Simulation summary

compound	case	functional	remark	outward kinetic energy left to the F once it has escaped (estimated after a recoil of 8.192 eV) [eV]	outward kinetic energy left to the F once it has escaped (estimated after a recoil of 10.12 eV) [eV]
F/Al(100) at a coverage of 3.1 atoms/nm²	recoil ejection of F from the surface, kick along the outward normal to the F atom, which has 1 F-Al bond to the surface and is outermost, 1.27 nm² cell at 0 K	r2SCAN molecular dynamics	not checked against measurements	0.21	2.46